{"compound": "Cr₂MoTe₆", "space_group": "C2/m, #12", "method": "r²SCAN+rVV10", "remark": "doubtful", "mean distance from the Cr site to its 8 nearest neighbours [Å]": 2.908}